Relaxed structures from a DFT study of an Al vacancy near the interface of pseudomorphic Al0.25Ga0.75N on GaN(0001)

They can include metastable forms and reference structures, such as a clean host or a free molecule. Learned potentials proposed many of the starting structures, and made any amorphous part.

A periodic cell (Al39Ga280N320, charge -2, net moment 1 μB), relaxed in HSE06:
639
Lattice="12.7344 11.0283 0 -12.7344 11.0283 0 0 0 25.7721" pbc="T T T"
N -9.55 12.866 0.638
N -0.006 1.843 0.715
N -4.779 4.593 0.716
N -1.593 4.596 0.714
N 1.584 4.598 0.715
N 4.783 4.599 0.718
N -6.367 7.348 0.673
N -3.185 7.355 0.715
N -0.002 7.355 0.669
N 3.183 7.357 0.713
N 6.368 7.355 0.671
N -11.142 10.1 0.718
N -7.96 10.099 0.724
N -4.773 10.107 0.718
N -1.595 10.109 0.716
N 1.593 10.109 0.715
N 4.772 10.109 0.715
N 7.96 10.109 0.715
N 11.139 10.107 0.713
N -6.36 12.871 0.724
N -3.181 12.866 0.674
N 0 12.868 0.717
N 3.183 12.866 0.672
N 6.365 12.868 0.716
N 9.548 12.866 0.67
N -4.774 15.624 0.717
N -1.589 15.621 0.717
N 1.589 15.62 0.717
N 4.776 15.62 0.716
N -3.183 18.383 0.715
N -0.001 18.377 0.672
N 3.183 18.377 0.717
Ga -3.183 3.67 1.332
Ga 0 3.676 1.341
Ga 3.183 3.663 1.308
Ga -4.78 6.434 1.335
Ga -1.587 6.435 1.332
Ga 1.587 6.434 1.329
Ga 4.779 6.436 1.331
Ga -9.553 9.189 1.346
Ga -6.368 9.183 1.337
Ga -3.185 9.19 1.348
Ga -0.001 9.184 1.334
Ga 3.183 9.188 1.346
Ga 6.367 9.185 1.333
Ga 9.552 9.191 1.345
Ga -4.771 11.95 1.337
Ga -1.597 11.95 1.337
Ga 1.596 11.949 1.336
Ga 4.77 11.949 1.335
Ga -11.132 11.954 1.308
Ga -7.971 11.954 1.312
Ga 7.964 11.95 1.333
Ga 11.139 11.951 1.33
Ga -6.368 14.706 1.346
Ga -3.185 14.699 1.336
Ga -0.001 14.704 1.349
Ga 3.183 14.698 1.336
Ga 6.367 14.704 1.348
Ga -4.781 17.465 1.333
Ga -1.588 17.464 1.334
Ga 1.586 17.463 1.335
Ga 4.779 17.463 1.335
Ga 0 20.213 1.331
N -3.185 3.674 3.293
N -0.002 3.677 3.3
N 3.183 3.673 3.281
N -4.778 6.433 3.295
N -1.591 6.435 3.293
N 1.589 6.436 3.292
N 4.777 6.437 3.293
N -9.552 9.187 3.303
N -6.366 9.186 3.297
N -3.183 9.19 3.303
N -0.001 9.189 3.294
N 3.183 9.192 3.302
N 6.366 9.189 3.294
N 9.549 9.19 3.302
N -11.141 11.948 3.281
N -7.962 11.948 3.284
N -4.772 11.947 3.297
N -1.594 11.948 3.296
N 1.593 11.948 3.296
N 4.772 11.949 3.295
N 7.959 11.949 3.294
N 11.138 11.947 3.292
N -6.366 14.706 3.303
N -3.184 14.702 3.296
N -0.001 14.704 3.304
N 3.183 14.701 3.296
N 6.366 14.704 3.303
N -4.778 17.463 3.294
N -1.591 17.462 3.295
N 1.589 17.461 3.295
N 4.777 17.461 3.296
N -0.003 20.215 3.293
Ga 0.002 1.836 3.918
Ga -4.775 4.595 3.929
Ga -1.592 4.595 3.925
Ga 1.594 4.594 3.918
Ga 4.771 4.594 3.92
Ga -6.368 7.352 3.933
Ga -3.184 7.35 3.928
Ga 0 7.351 3.93
Ga 3.183 7.351 3.926
Ga 6.366 7.352 3.93
Ga -11.144 10.113 3.92
Ga -7.96 10.112 3.921
Ga -4.777 10.109 3.93
Ga -1.592 10.109 3.93
Ga 1.59 10.109 3.929
Ga 4.775 10.109 3.929
Ga 7.957 10.11 3.928
Ga 11.143 10.11 3.926
Ga -9.552 12.867 3.918
Ga -6.371 12.864 3.921
Ga -3.185 12.866 3.933
Ga -0.001 12.865 3.931
Ga 3.183 12.866 3.934
Ga 6.367 12.865 3.929
Ga 9.551 12.866 3.93
Ga -4.776 15.624 3.928
Ga -1.594 15.624 3.93
Ga 1.592 15.624 3.93
Ga 4.774 15.623 3.93
Ga -3.185 18.38 3.928
Ga -0.001 18.381 3.931
Ga 3.182 18.38 3.929
N -0.001 1.837 5.879
N -4.777 4.595 5.887
N -1.594 4.596 5.884
N 1.591 4.596 5.879
N 4.774 4.596 5.88
N -6.368 7.351 5.889
N -3.185 7.352 5.886
N -0.002 7.353 5.887
N 3.183 7.353 5.885
N 6.366 7.353 5.887
N -11.144 10.11 5.881
N -7.959 10.109 5.882
N -4.776 10.109 5.888
N -1.592 10.109 5.888
N 1.59 10.11 5.887
N 4.775 10.11 5.887
N 7.957 10.11 5.886
N 11.141 10.109 5.884
N -9.552 12.866 5.879
N -6.368 12.866 5.882
N -3.184 12.866 5.89
N -0.001 12.866 5.889
N 3.182 12.866 5.89
N 6.366 12.866 5.888
N 9.549 12.866 5.887
N -4.775 15.624 5.886
N -1.593 15.623 5.888
N 1.591 15.623 5.888
N 4.774 15.623 5.888
N -3.184 18.38 5.886
N -0.001 18.38 5.888
N 3.183 18.379 5.887
Ga -3.184 3.676 6.521
Ga 0 3.676 6.515
Ga 3.182 3.676 6.514
Ga -4.776 6.433 6.523
Ga -1.593 6.433 6.521
Ga 1.591 6.432 6.518
Ga 4.774 6.432 6.519
Ga -9.552 9.192 6.517
Ga -6.369 9.191 6.521
Ga -3.185 9.19 6.523
Ga -0.001 9.19 6.523
Ga 3.183 9.19 6.522
Ga 6.366 9.191 6.522
Ga 9.55 9.191 6.521
Ga -11.143 11.948 6.514
Ga -7.961 11.948 6.516
Ga -4.778 11.948 6.521
Ga -1.593 11.947 6.524
Ga 1.59 11.946 6.525
Ga 4.775 11.947 6.524
Ga 7.958 11.947 6.522
Ga 11.143 11.948 6.518
Ga -6.37 14.704 6.517
Ga -3.185 14.705 6.523
Ga -0.001 14.704 6.524
Ga 3.183 14.704 6.525
Ga 6.366 14.704 6.524
Ga -4.776 17.462 6.521
Ga -1.593 17.462 6.523
Ga 1.591 17.461 6.522
Ga 4.774 17.461 6.523
Ga 0 20.22 6.519
N -3.186 3.676 8.476
N -0.002 3.677 8.473
N 3.182 3.677 8.469
N -4.776 6.433 8.478
N -1.594 6.434 8.476
N 1.59 6.434 8.473
N 4.774 6.434 8.473
N -9.552 9.19 8.475
N -6.369 9.19 8.476
N -3.185 9.19 8.48
N -0.001 9.191 8.478
N 3.182 9.191 8.479
N 6.366 9.191 8.477
N 9.549 9.19 8.478
N -11.144 11.947 8.469
N -7.96 11.947 8.471
N -4.777 11.947 8.476
N -1.593 11.947 8.479
N 1.59 11.947 8.48
N 4.774 11.947 8.479
N 7.957 11.947 8.477
N 11.141 11.947 8.473
N -6.368 14.705 8.475
N -3.184 14.705 8.477
N -0.001 14.704 8.482
N 3.182 14.704 8.48
N 6.366 14.704 8.481
N -4.776 17.462 8.476
N -1.594 17.461 8.478
N 1.59 17.461 8.477
N 4.774 17.46 8.478
N -0.002 20.218 8.473
Ga -0.001 1.837 9.11
Ga -4.775 4.596 9.117
Ga -1.594 4.596 9.113
Ga 1.592 4.596 9.111
Ga 4.772 4.596 9.111
Ga -6.369 7.353 9.114
Ga -3.185 7.351 9.117
Ga -0.001 7.351 9.113
Ga 3.182 7.35 9.114
Ga 6.365 7.352 9.113
Ga -11.145 10.111 9.111
Ga -7.96 10.111 9.113
Ga -4.778 10.11 9.116
Ga -1.592 10.109 9.118
Ga 1.59 10.109 9.118
Ga 4.775 10.109 9.118
Ga 7.957 10.11 9.117
Ga 11.143 10.111 9.114
Ga -9.553 12.867 9.107
Ga -6.37 12.865 9.113
Ga -3.186 12.867 9.114
Ga -0.002 12.865 9.119
Ga 3.182 12.866 9.117
Ga 6.367 12.865 9.118
Ga 9.55 12.866 9.113
Ga -4.776 15.625 9.114
Ga -1.595 15.625 9.118
Ga 1.591 15.624 9.118
Ga 4.773 15.624 9.118
Ga -3.185 18.38 9.117
Ga -0.002 18.382 9.113
Ga 3.182 18.38 9.114
N -0.003 1.835 11.062
N -4.775 4.597 11.072
N -1.598 4.598 11.065
N 1.592 4.598 11.062
N 4.771 4.598 11.063
N -3.186 7.35 11.072
N -6.369 7.352 11.066
N -0.002 7.353 11.064
N 3.182 7.351 11.067
N 6.366 7.353 11.064
N -11.147 10.111 11.063
N -7.958 10.112 11.066
N -4.779 10.111 11.07
N -1.591 10.111 11.073
N 1.588 10.11 11.073
N 4.776 10.11 11.073
N 7.956 10.111 11.072
N 11.143 10.111 11.066
N -9.553 12.867 11.056
N -6.369 12.863 11.066
N -3.185 12.867 11.066
N -0.002 12.863 11.074
N 3.182 12.866 11.069
N 6.366 12.863 11.073
N 9.549 12.867 11.063
N -4.773 15.626 11.067
N -1.596 15.625 11.072
N 1.593 15.624 11.073
N 4.771 15.624 11.073
N -3.185 18.379 11.071
N -0.002 18.38 11.064
N 3.182 18.376 11.068
Ga -3.183 3.674 11.713
Ga -0.001 3.677 11.695
Ga 3.181 3.674 11.709
Ga -4.779 6.434 11.715
Ga -1.591 6.433 11.714
Ga 1.589 6.434 11.712
Ga 4.775 6.434 11.712
Ga -9.554 9.191 11.695
Ga -6.37 9.189 11.712
Ga -3.186 9.19 11.704
Ga -0.002 9.186 11.715
Ga 3.182 9.188 11.704
Ga 6.367 9.187 11.715
Ga 9.551 9.192 11.704
Ga -4.777 11.949 11.712
Ga -1.597 11.948 11.715
Ga 1.592 11.947 11.716
Ga 4.773 11.947 11.716
Ga 7.961 11.949 11.715
Ga 11.14 11.949 11.711
Ga -11.143 11.95 11.709
Ga -7.966 11.951 11.711
Ga -6.37 14.706 11.696
Ga -3.187 14.703 11.714
Ga -0.002 14.705 11.704
Ga 3.182 14.702 11.715
Ga 6.366 14.704 11.704
Ga -4.779 17.463 11.714
Ga -1.591 17.464 11.714
Ga 1.588 17.464 11.713
Ga 4.775 17.464 11.714
Ga -0.002 20.218 11.711
N -0.005 3.679 13.63
N -9.552 9.187 13.634
N -3.187 9.191 13.649
N 3.182 9.19 13.649
N 9.551 9.192 13.648
N -6.366 14.707 13.634
N -0.002 14.704 13.649
N 6.365 14.704 13.649
N -3.186 3.642 13.669
N 3.181 3.644 13.658
N -4.808 6.45 13.672
N -1.564 6.452 13.67
N 1.56 6.454 13.663
N 4.804 6.454 13.663
N -6.368 9.155 13.667
N -0.003 9.156 13.672
N 6.367 9.157 13.671
N -11.116 11.965 13.658
N -7.993 11.967 13.666
N -4.746 11.964 13.667
N -1.624 11.965 13.673
N 1.62 11.964 13.674
N 4.744 11.964 13.673
N 7.988 11.966 13.671
N 11.109 11.964 13.662
N -3.185 14.67 13.671
N 3.182 14.669 13.673
N -4.806 17.48 13.67
N -1.563 17.479 13.671
N 1.559 17.478 13.67
N 4.803 17.478 13.671
N -0.004 20.183 13.663
Ga -0.001 1.844 14.292
Ga -4.776 4.593 14.294
Ga -1.587 4.592 14.294
Ga 1.586 4.593 14.292
Ga 4.774 4.594 14.291
Al 0 7.35 14.281
Ga 3.182 7.348 14.298
Al -6.37 7.353 14.279
Ga -3.184 7.354 14.295
Al 6.364 7.351 14.28
Ga -11.142 10.111 14.291
Ga -7.967 10.108 14.284
Ga -4.779 10.11 14.294
Ga -1.596 10.107 14.294
Ga 1.592 10.105 14.295
Ga 4.772 10.105 14.295
Ga 7.962 10.109 14.295
Ga 11.144 10.113 14.298
Al -9.561 12.872 14.283
Ga -6.37 12.874 14.284
Al -3.188 12.867 14.278
Ga -0.002 12.868 14.294
Al 3.182 12.865 14.279
Ga 6.367 12.867 14.294
Al 9.553 12.866 14.28
Ga -4.782 15.624 14.293
Ga -1.593 15.624 14.294
Ga 1.588 15.624 14.294
Ga 4.776 15.623 14.294
Ga -3.185 18.385 14.295
Al -0.002 18.384 14.28
Ga 3.18 18.386 14.293
N -0.012 1.886 16.22
N -4.81 4.578 16.247
N -1.57 4.583 16.244
N 1.544 4.582 16.22
N 4.821 4.583 16.221
N -6.371 7.352 16.171
N -3.189 7.39 16.247
N -0.004 7.355 16.169
N 3.182 7.384 16.247
N 6.368 7.356 16.169
N -11.109 10.076 16.22
N -7.996 10.086 16.23
N -4.752 10.094 16.248
N -1.627 10.093 16.247
N 1.62 10.09 16.248
N 4.743 10.091 16.248
N 7.99 10.095 16.247
N 11.116 10.095 16.246
N -9.562 12.873 16.165
N -6.366 12.909 16.23
N -3.186 12.867 16.171
N -0.002 12.9 16.247
N 3.181 12.865 16.172
N 6.364 12.901 16.247
N 9.548 12.868 16.169
N -4.802 15.61 16.245
N -1.562 15.604 16.247
N 1.559 15.603 16.247
N 4.803 15.604 16.247
N -3.182 18.418 16.247
N -0.002 18.377 16.169
N 3.182 18.409 16.245
Al 0.004 3.675 16.849
Al -9.56 9.194 16.846
Ga -7.996 11.968 16.809
Al -6.375 14.711 16.847
Al -0.003 14.703 16.849
Al 6.366 14.704 16.849
Ga -3.181 3.666 16.855
Ga 3.179 3.675 16.904
Ga -4.786 6.438 16.853
Ga -1.584 6.437 16.855
Ga 1.583 6.421 16.869
Ga 4.781 6.425 16.867
Ga -6.38 9.186 16.855
Al -3.191 9.192 16.851
Ga -0.004 9.177 16.855
Al 3.182 9.182 16.852
Ga 6.369 9.18 16.855
Al 9.557 9.196 16.852
Ga 1.597 11.948 16.854
Ga 4.767 11.949 16.854
Ga -11.143 11.952 16.904
Ga -4.78 11.958 16.855
Ga -1.605 11.952 16.853
Ga 7.971 11.955 16.855
Ga 11.15 11.961 16.869
Ga -3.188 14.698 16.855
Ga 3.181 14.695 16.853
Ga -4.785 17.47 16.854
Ga -1.584 17.468 16.855
Ga 1.579 17.468 16.853
Ga 4.779 17.466 16.855
Ga 0.01 20.219 16.867
N -0.008 3.682 18.735
N 3.197 3.867 18.742
N -9.559 9.171 18.737
N -3.19 9.192 18.742
N 3.182 9.197 18.741
N 9.549 9.192 18.741
N -11.299 11.841 18.743
N -7.718 11.807 18.712
N -6.357 14.72 18.737
N -0.002 14.699 18.741
N 6.363 14.705 18.741
N -3.19 3.644 18.81
N -4.81 6.447 18.809
N -1.569 6.458 18.811
N 1.532 6.491 18.812
N 4.838 6.502 18.81
N -6.363 9.132 18.81
N -0.012 9.167 18.811
N 6.376 9.172 18.81
N -4.726 11.968 18.81
N -1.623 11.969 18.809
N 1.622 11.966 18.81
N 4.738 11.967 18.809
N 7.978 11.975 18.81
N 11.066 11.971 18.812
N -3.185 14.666 18.811
N 3.181 14.663 18.81
N -4.801 17.49 18.81
N -1.567 17.463 18.81
N 1.555 17.466 18.809
N 4.804 17.473 18.811
N -0.026 20.13 18.81
Ga 0.035 1.831 19.402
Ga -4.781 4.589 19.414
Ga -1.572 4.585 19.411
Ga 1.615 4.571 19.402
Ga 4.754 4.598 19.408
Al -6.368 7.341 19.415
Ga 3.181 7.345 19.401
Ga -3.187 7.359 19.413
Al -0.008 7.361 19.414
Al 6.376 7.371 19.415
Ga -11.155 10.126 19.408
Ga -7.989 10.051 19.445
Ga -4.779 10.108 19.415
Ga -1.606 10.109 19.414
Ga 1.597 10.101 19.412
Ga 4.767 10.103 19.412
Ga 7.974 10.115 19.413
Ga 11.15 10.116 19.402
Ga -6.334 12.921 19.445
Al -3.178 12.869 19.415
Ga 0 12.871 19.414
Al 3.181 12.863 19.412
Ga 6.361 12.874 19.414
Al 9.543 12.87 19.414
Ga -4.787 15.631 19.414
Ga -1.59 15.613 19.415
Ga 1.583 15.614 19.414
Ga 4.779 15.617 19.414
Ga -3.179 18.394 19.412
Al -0.01 18.365 19.415
Ga 3.172 18.385 19.415
N -6.367 7.345 21.305
N -0.007 7.36 21.307
N 6.375 7.364 21.307
N -3.179 12.866 21.305
N 3.182 12.865 21.303
N 9.543 12.869 21.307
N -0.004 18.367 21.308
N -0.01 1.877 21.374
N -4.811 4.575 21.374
N -1.563 4.579 21.374
N 1.553 4.585 21.374
N 4.822 4.593 21.377
N -3.188 7.39 21.374
N 3.183 7.393 21.369
N -11.116 10.07 21.377
N -7.989 10.072 21.384
N -4.745 10.09 21.375
N -1.628 10.093 21.375
N 1.622 10.092 21.373
N 4.742 10.093 21.373
N 7.993 10.096 21.374
N 11.11 10.09 21.37
N -6.351 12.909 21.384
N 0 12.902 21.374
N 6.363 12.904 21.374
N -4.804 15.609 21.376
N -1.56 15.6 21.375
N 1.558 15.599 21.374
N 4.805 15.601 21.374
N -3.181 18.419 21.374
N 3.182 18.41 21.376
N -9.532 12.856 21.523
Ga 3.188 3.635 21.928
Ga -11.105 11.964 21.928
Ga -3.179 3.667 21.971
Al 0.011 3.67 21.965
Ga -4.783 6.435 21.974
Ga -1.583 6.435 21.971
Ga 1.585 6.427 21.962
Ga 4.783 6.435 21.966
Al -9.561 9.194 21.979
Ga -6.37 9.179 21.978
Al -3.187 9.19 21.975
Ga -0.003 9.181 21.974
Al 3.183 9.185 21.97
Ga 6.37 9.185 21.973
Al 9.556 9.194 21.971
Ga 1.599 11.949 21.974
Ga 4.767 11.95 21.973
Ga -7.985 11.962 21.97
Ga -4.769 11.952 21.979
Ga -1.6 11.952 21.976
Ga 7.968 11.955 21.974
Ga 11.146 11.956 21.962
Al -6.376 14.711 21.979
Ga -3.188 14.696 21.975
Al -0.002 14.702 21.976
Ga 3.182 14.694 21.974
Al 6.367 14.704 21.976
Ga -4.783 17.469 21.973
Ga -1.586 17.463 21.975
Ga 1.581 17.465 21.975
Ga 4.78 17.465 21.974
Ga 0.003 20.212 21.966
N -3.186 3.637 23.934
N -0.003 3.678 23.87
N 3.185 3.67 23.947
N -4.809 6.449 23.934
N -1.56 6.455 23.933
N 1.554 6.463 23.93
N 4.813 6.464 23.933
N -6.361 9.14 23.938
N -9.55 9.184 23.878
N -3.183 9.189 23.872
N -0.002 9.155 23.934
N 3.183 9.194 23.868
N 6.368 9.156 23.934
N 9.549 9.19 23.869
N -11.137 11.948 23.947
N -4.731 11.964 23.938
N -1.623 11.968 23.935
N 1.626 11.968 23.933
N 4.739 11.968 23.933
N 7.989 11.969 23.935
N 11.099 11.965 23.931
N -6.363 14.705 23.878
N -3.183 14.664 23.936
N 0 14.702 23.872
N 3.183 14.663 23.934
N 6.366 14.704 23.872
N -4.809 17.483 23.935
N -1.56 17.476 23.936
N 1.556 17.477 23.936
N 4.809 17.478 23.935
N -0.007 20.169 23.933
N -7.956 11.944 23.964
Ga 0.002 1.837 24.52
Ga -4.778 4.59 24.53
Ga -1.583 4.59 24.526
Ga 1.593 4.594 24.52
Ga 4.772 4.597 24.524
Al -6.366 7.348 24.542
Ga -3.183 7.355 24.53
Al 0 7.352 24.537
Ga 3.182 7.355 24.523
Al 6.366 7.355 24.538
Ga -11.145 10.11 24.525
Ga -7.959 10.104 24.536
Ga -4.773 10.106 24.532
Ga -1.597 10.107 24.531
Ga 1.596 10.105 24.529
Ga 4.77 10.106 24.529
Ga 7.965 10.108 24.529
Ga 11.14 10.109 24.524
Al -9.551 12.866 24.457
Ga -6.364 12.868 24.536
Al -3.182 12.866 24.543
Ga 0.001 12.87 24.532
Al 3.183 12.865 24.541
Ga 6.366 12.871 24.531
Al 9.552 12.865 24.537
Ga -4.783 15.621 24.531
Ga -1.59 15.619 24.532
Ga 1.587 15.62 24.532
Ga 4.779 15.62 24.532
Ga -3.184 18.387 24.53
Al -0.003 18.379 24.54
Ga 3.182 18.387 24.532
